DFT results

LuAlO3 [Pnma]; DFT (r2SCAN); compression modulus: 221 GPa
orthorhombic Sc3FeC4 [Immm]; DFT (PBE); compression modulus: 177 GPa
CaCu5-type LaCu5; DFT (r2SCAN); compression modulus: 108 GPa
monoclinic MnSbS [P21/c], spin-unpolarized; DFT (PBE); compression modulus: 113 GPa